r²SCAN+rVV10 on r²SCAN geometries run on Si(100)-(2×1) surface with all dimers doubly occupied by H (one per dimer atom), one impact of a neutral 25 eV Ar atom, incident at 0° to the surface normal, trajectory 0.35 Å from H (height 1.4 Å above the top) and 0.28 Å from a top-level Si, 0 K slab (remark: not checked against measurements; not converged with the k-mesh; one trajectory, not a mean) finished: residual energy change ΔE (relaxed slab and departed species at rest minus unperturbed slab and free projectile) = 7.88 eV
r2SCAN meta-GGA run on aminated monoclinic HfO2(001), with 3.8 bridging NH2 and 3.8 bridging OH per nm², after adding 3.8 HF per nm², one impact of a neutral 50 eV Ar atom, normal incidence, b(F) = 0.12 Å and b(Hf) = 1.94 Å, with F 0.3 Å above and Hf 0.8 Å below the top, Ts = 0 K (remark: not checked against measurements; one trajectory, not a mean) finished: residual energy change ΔE (relaxed slab and departed species at rest minus unperturbed slab and free projectile) = 3.17 eV